First-principles data

r2SCAN meta-GGA run on Hf2TiSe4 (C2/m, No. 12) (remark: metallic, and in good metals electrons carry most of the heat) finished: B/G ratio = 1.55, longitudinal sound velocity = 4.09 km/s, transverse sound velocity = 2.41 km/s, mean acoustic wave velocity = 2.67 km/s, Debye temperature θD = 285 K, minimum lattice thermal conductivity = 0.64 W/m·K
r2SCAN meta-GGA run on Sc4CoCu2Al (R-3m, No. 166) (remark: metallic, and in good metals electrons carry most of the heat) finished: B/G ratio = 1.93, longitudinal sound velocity = 5.63 km/s, transverse sound velocity = 3.11 km/s, mean acoustic wave velocity = 3.47 km/s, Debye temperature θD = 400 K, minimum lattice thermal conductivity = 0.99 W/m·K
r2SCAN meta-GGA run on K3VO(CO3)(O2)2 (Cm) finished: B/G ratio = 2.18, longitudinal sound velocity = 4.39 km/s, transverse sound velocity = 2.34 km/s, mean acoustic wave velocity = 2.62 km/s, Debye temperature θD = 318 K, minimum lattice thermal conductivity = 0.84 W/m·K
r2SCAN meta-GGA run on alpha-La2W2O9 finished: B/G ratio = 2.41, longitudinal sound velocity = 4.62 km/s, transverse sound velocity = 2.39 km/s, mean acoustic wave velocity = 2.67 km/s, Debye temperature θD = 334 K, minimum lattice thermal conductivity = 0.92 W/m·K
r2SCAN meta-GGA run on Ba2SrGa2Si2 (Immm, No. 71) (remark: metallic, and in good metals electrons carry most of the heat) finished: B/G ratio = 1.46, longitudinal sound velocity = 4.00 km/s, transverse sound velocity = 2.39 km/s, mean acoustic wave velocity = 2.65 km/s, Debye temperature θD = 256 K, minimum lattice thermal conductivity = 0.51 W/m·K
r2SCAN+U run on CaMnF5 (C2/c, No. 15) finished: B/G ratio = 2.85, longitudinal sound velocity = 5.96 km/s, transverse sound velocity = 2.92 km/s, mean acoustic wave velocity = 3.28 km/s, Debye temperature θD = 400 K, minimum lattice thermal conductivity = 1.1 W/m·K
r2SCAN meta-GGA run on MgZrZn3 (Cmcm, No. 63) (remark: metallic, and in good metals electrons carry most of the heat) finished: B/G ratio = 1.89, longitudinal sound velocity = 4.96 km/s, transverse sound velocity = 2.76 km/s, mean acoustic wave velocity = 3.07 km/s, Debye temperature θD = 354 K, minimum lattice thermal conductivity = 0.87 W/m·K
r2SCAN meta-GGA run on YMgAg4 (C2/m, No. 12) (remark: metallic, and in good metals electrons carry most of the heat) finished: B/G ratio = 2.92, longitudinal sound velocity = 3.86 km/s, transverse sound velocity = 1.87 km/s, mean acoustic wave velocity = 2.10 km/s, Debye temperature θD = 232 K, minimum lattice thermal conductivity = 0.58 W/m·K
r2SCAN meta-GGA run on Ca2YPtO6 (P21/c, No. 14) finished: B/G ratio = 2.41, longitudinal sound velocity = 6.29 km/s, transverse sound velocity = 3.25 km/s, mean acoustic wave velocity = 3.64 km/s, Debye temperature θD = 463 K, minimum lattice thermal conductivity = 1.3 W/m·K
r2SCAN+rVV10 run on BaSc2Bi2 (I4/mmm) (remark: metallic, and in good metals electrons carry most of the heat) finished: B/G ratio = 2.13, longitudinal sound velocity = 3.15 km/s, transverse sound velocity = 1.69 km/s, mean acoustic wave velocity = 1.89 km/s, Debye temperature θD = 176 K, minimum lattice thermal conductivity = 0.36 W/m·K
r2SCAN+rVV10 run on LaYAs2 (R-3m, No. 166) (remark: metallic, and in good metals electrons carry most of the heat) finished: B/G ratio = 1.54, longitudinal sound velocity = 4.97 km/s, transverse sound velocity = 2.93 km/s, mean acoustic wave velocity = 3.24 km/s, Debye temperature θD = 322 K, minimum lattice thermal conductivity = 0.67 W/m·K
r2SCAN meta-GGA run on Y8Zn2In (C2/m) (remark: metallic, and in good metals electrons carry most of the heat) finished: B/G ratio = 1.68, longitudinal sound velocity = 4.12 km/s, transverse sound velocity = 2.37 km/s, mean acoustic wave velocity = 2.63 km/s, Debye temperature θD = 258 K, minimum lattice thermal conductivity = 0.54 W/m·K